With r²SCAN+U, we obtain for orthorhombic KCo4(PO4)3 (space group #58) a crystal density of 3.78 g/cm^3 and a decomposition energy (negative if stable) of 2 meV/atom.

With r2SCAN meta-GGA, we obtain for trigonal NaZrMnH6 (space group #156) a crystal density of 3.49 g/cm^3, a decomposition energy (negative if stable) of 153 meV/atom and an atomization energy per atom of 2.91 eV atom⁻¹.

With r2SCAN meta-GGA, we obtain for orthorhombic Sm3BiO7 (space group #38) a crystal density of 8.02 g/cm^3 and a decomposition energy (negative if stable) of 29 meV/atom.

Calculations on orthorhombic BaHgIn (space group #44) with r2SCAN meta-GGA yield a crystal density of 7.81 g/cm^3, a decomposition energy (negative if stable) of -8 meV/atom, an atomization energy per atom of 2.26 eV atom⁻¹ and a total density of states (TDOS) at EF of 0.43 per eV per atom.

Calculations on fluorite-type RhH2 with r2SCAN meta-GGA yield a crystal density of 8.60 g/cm^3, an atomization energy per atom of 3.37 eV atom⁻¹ and a total density of states (TDOS) at EF of 0.24 per eV per atom.

Calculations on cubic VCo (space group #221) with r2SCAN meta-GGA yield a crystal density of 7.57 g/cm^3, a decomposition energy (negative if stable) of -48 meV/atom, an atomization energy per atom of 4.85 eV atom⁻¹ and a total density of states (TDOS) at EF of 0.42 per eV per atom.

With r2SCAN meta-GGA, we obtain for TaGa3 (space group I4/mmm) a crystal density of 10.41 g/cm^3, a decomposition energy (negative if stable) of 5 meV/atom, an atomization energy per atom of 4.32 eV atom⁻¹ and a total density of states (TDOS) at EF of 0.16 per eV per atom.

With r²SCAN+rVV10, we obtain for monoclinic Hf(CN2)2 (space group #15) a crystal density of 4.02 g/cm^3, a decomposition energy (negative if stable) of 64 meV/atom and an atomization energy per atom of 6.52 eV atom⁻¹.

With r2SCAN meta-GGA, we obtain for tetragonal LaBeSiH (space group #129) a crystal density of 4.69 g/cm^3, a decomposition energy (negative if stable) of 26 meV/atom, an atomization energy per atom of 4.27 eV atom⁻¹ and a total density of states (TDOS) at EF of 0.17 per eV per atom.

Calculations on tetragonal LaOs2Ge2 (space group #139) with r²SCAN+rVV10 yield a crystal density of 11.83 g/cm^3, a decomposition energy (negative if stable) of 24 meV/atom, an atomization energy per atom of 6.37 eV atom⁻¹ and a total density of states (TDOS) at EF of 0.49 per eV per atom.

With r2SCAN meta-GGA, we obtain for cubic Ca2Sn a crystal density of 3.08 g/cm^3 and an atomization energy per atom of 3.23 eV atom⁻¹. Measurements on Ca2Sn (Pnma) find a density of 3.47 g/cm³ (single crystal, 273 K).

With r2SCAN meta-GGA, we obtain for hexagonal Ca2ZnGe3 (space group #194) a crystal density of 4.52 g/cm^3, a decomposition energy (negative if stable) of 17 meV/atom, an atomization energy per atom of 3.45 eV atom⁻¹ and a total density of states (TDOS) at EF of 0.11 per eV per atom.